compound, symmetry, functional, remark, result
AuFe4Nb, F-43m, PBEsol, -, lowest Γ-point phonon frequency excluding acoustic modes (imaginary reported as negative) 139.7 cm-1
Pt2IrCo2Gd, Imma, PBEsol, -, mean nearest-neighbour (NN) distance of cobalt for a coordination number of 8 2.554 Å
InAl5As3Bi3, P3m1, PBEsol, -, formation energy -0.07 eV atom⁻¹
Ca4SbAs, P4/mmm, HSE12, without LO-TO splitting, top zone-centre optical mode 212 cm-1
MgCdGe2Bi2As2, C2, PBEsol, -, atomic volume 28.8 A^3/atom
Ru5Cu3, P-6m2, PET-OMAD-S (machine-learned potential), -, lowest Γ-point phonon frequency excluding acoustic modes (imaginary reported as negative) 59.01 cm-1
PbHf3C, Cmcm, r2SCAN, -, "density 13.36 g cm⁻³; mean NN distance 2.423 Å; a 3.394 Å; unit-cell edge length b 12.30 Å; unit-cell parameter c 8.985 Å; ⟨d_NN⟩ (Pb site, 8-fold coordination) 3.047 Å"
Au4BC, P4/mmm, PBEsol, without LO-TO splitting, top zone-centre optical mode 234 cm-1
Au2RbCsCl2F4, Cm, PBEsol+D3(BJ), -, conduction-band effective mass 3.89 m_e
Ta6Zr3BC2, C2/m, PET-MAD-S 1.6 (machine-learned potential), -, formation energy -0.36 eV atom⁻¹
molybdenum monoarsenide, P6_3/mmc, HISS, -, atomic volume 15.6 A^3/atom
Au2Co2Mo, P-3m1, HSE06, -, electronic DOS in a window of about ±0.2 eV centered on the Fermi energy 0.417 states/eV per atom; spin polarisation of the electronic states near the Fermi level 2.62 %; largest on-site spin moment 2.043 Bohr magnetons